compound  system  method  remark  result
V_O with 2 added F near the a-SiO₂/a-InGaZnO₄ interface  3.3 Å deep in a-InGaZnO₄, measured from interface 1  HISS  one site in one model; includes a wider rearrangement of the stack; not checked against measurements  total binding energy with respect to 2 isolated F atoms (positive = stable), with the charge state held at 0 9.39 eV; total binding energy with respect to 2 isolated F atoms (positive = stable), Fermi level at the a-InGaZnO₄ conduction band edge 9.39 eV
V_O with 2 added F near the a-HfO₂/a-InGaZn₄O₇ interface  6.7 Å deep in a-InGaZn₄O₇, measured from interface 1  HISS  one site in one model; a lower structure may be missing; a nearby site is lower; a lower state of another sort isn't counted; not checked against measurements  E_bind(2 F) referenced to free atoms, positive for binding, at E_F = E_V of a-InGaZn₄O₇ 2.27 eV; E_bind(2 F) referenced to free atoms, positive for binding, at E_F = midgap of a-InGaZn₄O₇ 5.67 eV; total binding energy with respect to 2 isolated F atoms (positive = stable), Fermi level at the a-InGaZn₄O₇ conduction band edge 9.06 eV
an O vacancy with added 2 F near the interface of amorphous Al2O3 on amorphous InGaZnO4  6.6 Å into the amorphous InGaZnO4 from interface 2  HSE06  one site in one model; includes a wider rearrangement of the stack; not checked against measurements  total binding energy with respect to 2 isolated F atoms (positive = stable), with the charge state held at 0 8.85 eV; total binding energy with respect to 2 isolated F atoms (positive = stable), Fermi level at the a-InGaZnO₄ conduction band edge 8.85 eV
V_O with 2 added F near the a-Al₂O₃/a-InGaZn₄O₇ interface  1.0 Å deep in a-InGaZn₄O₇, measured from interface 1  HSE06  one site in one model; not checked against measurements  total binding energy with respect to 2 isolated F atoms (positive = stable), with the charge state held at 0 9.23 eV